Computed values

[GGA-PBEsol] Ba3Hf2TiO9 [P4/mmm]: effective mass of electrons = 0.69 m_0
[GGA-PBEsol] LuTiSi [P4/nmm]: DOS within ~0.2 eV of EF = 0.888 states/eV per atom
[PET-OMat-S (machine-learned potential)] hcp yttrium [P6₃/mmc], (0001) in-plane biaxial strain of +2.4%, no out-of-plane cell relaxation: energy relative to the unstrained structure = 9.485 meV per atom, half-trace of the in-plane stress tensor (compression negative) = 1.915 GPa
[MACE-MPA-0 (machine-learned potential)] Sr₂ZrRuO₆ [P4/mcc]: E_f = -2.6 eV/atom
[PET-OMat-S (machine-learned potential)] WGeSi [I4mm], (001)-plane biaxial strain: -1%: energy relative to the unstrained structure = 4.050 meV per atom, half-trace of the in-plane stress tensor (compression negative) = -4.508 GPa
[r²SCAN] MnCoPt [I4mm], lattice fixed to that of MnCoNi: DOS within ~0.4 eV of EF = 0.925 states/eV per atom, largest local spin magnetic moment μ_spin = 2.657 μB
[PET-MAD-S 1.6 (machine-learned potential)] LuNbO4 [P-4m2], at 5 GPa: atomic volume = 11 A^3/atom
[GGA-PBE] HfO2 [P42/nmc], +0.75% biaxial strain in the (001) plane: energy relative to the unstrained structure = 2.090 meV per atom, half-trace of the in-plane stress tensor (compression negative) = 4.170 GPa
[PBE+D3(BJ)] LuAP [P6₃/mmc]: directional harmonic mean hole mass ⟨1/mh*⟩⁻¹ = 1.187 m_0
[GGA-PBEsol] Fe₂Co₂BC [Pm]: atomic volume = 9 A^3/atom
[PET-OMat-S (machine-learned potential)] Ru₄Pd [P3̄m1]: atomic volume = 14 A^3/atom
[HSE] ZrSnTe₄ [P3̄m1]: computed band gap = 0.0 eV